trigonal C$_2$HfTe$_2$Zr$_3$ (P3m1) by DFT (r2SCAN) -> ε$_2$ at 0.5 eV excluding the intraband (Drude) term 44, ε$_2$ at 0.75 eV excluding the intraband (Drude) term 35, ε$_2$ at 1 eV excluding the intraband (Drude) term 29, ε$_2$ at 1.25 eV excluding the intraband (Drude) term 25, ε$_2$ at 1.5 eV excluding the intraband (Drude) term 21, ε$_2$ at 2 eV excluding the intraband (Drude) term 13